Simulation summary

compound & symmetry & method & remark & E$_{form}$ [eV per atom] \\
\hline
CoAlSi & P2$_1$/m, No. 11 & hybrid DFT (HSE06) & - & -0.29 \\
TiPd & P2$_1$/m, No. 11 & optB86b-vdW & doubtful: it includes the strain energy of another functional's geometry & -0.55 \\
HfZrS3Te & Cm & r²SCAN+SOC & doubtful: it includes the strain energy of another functional's geometry & -1.61 \\
Li$_2$LaInTe$_4$ & P2/m, No. 10 & AM05 & - & -0.92 \\
Si2Sb2TeSe5 & P1 & optPBE-vdW & - & -0.30 \\
CaIn4BiSb & Cm & DFT (PBEsol) & - & -0.22 \\
ScInPbBr$_6$ & P312, No. 149 & DFT (r2SCAN) & - & -1.51 \\
Ca$_5$MgSSe$_5$ & Cm, No. 8 & WC & doubtful: it includes the strain energy of another functional's geometry & -1.93 \\
PbGe$_3$O$_8$ & Cmmm, No. 65 & DFT (LDA) & - & -1.75 \\
Pt$_3$Pd$_3$GeSi$_2$ & P$\bar{6}$2m, No. 189 & DFT (PBEsol) & - & -0.67 \\
L12 PtPd$_3$ & - & DFT (PBEsol) & - & -0.02 \\
LaPdAsF & P4/nmm & PET-MAD-S 1.6 (machine-learned potential) & doubtful: it relaxed to a cell whose proportions differ from the given one's by over 8% & -2.24 \\
Sr2Ca2Bi2S & I4/mmm & DFT (r2SCAN) & - & -1.50 \\
PbHgS2 & Amm2 & rVV10 & - & -0.30 \\
Al5As4Sb & R3m & PET-MAD-S 1.6 (machine-learned potential) & - & -0.52 \\
Mg$_3$Mn$_3$Se$_4$Te$_2$ & P3m1, No. 156 & PET-OMat-S (machine-learned potential) & not the ground state & -0.71 \\
InAl$_2$SbAs$_2$ & Immm, No. 71 & DFT (PBEsol) & - & -0.07 \\
InPS$_3$ & Immm, No. 71 & DFT (LDA) & - & -0.33 \\
BSi$_2$P & I$\bar{4}$2d, No. 122 & DFT (r2SCAN) & - & -0.21 \\
ZrTi$_5$AgIn & Pmm2, No. 25 & DFT (PBEsol) & - & -0.10 \\
HfPt$_2$Se$_4$Te$_2$ & P$\bar{3}$m1, No. 164 & hybrid DFT (HSE06) & doubtful: it includes the strain energy of another functional's geometry & -0.81 \\
TiTa$_2$W$_3$N$_6$ & P3m1, No. 156 & DFT (PBEsol) & - & -0.90 \\
CdHgZn$_5$Se$_7$ & R3m, No. 160 & N12 & doubtful: it includes the strain energy of another functional's geometry & -0.54 \\
Ga$_5$PBi$_2$Sb$_2$ & R3m, No. 160 & DFT (LDA) & - & -0.08 \\